DFT results

compound & space group & system & theory & result \\
\hline
As2CuU & P4/nmm & (001) plane strained biaxially by +1% & MACE-MPA-0 (machine-learned potential) & strain-induced change in total energy 1.784 meV atom⁻¹; avg. in-plane stress (+ = tension) 1.503 GPa \\
CoPd2PtTe6 & R-3 & - & optB86b-vdW & average DOS within approximately ±0.2 eV of the Fermi level 0.504 states/eV per atom \\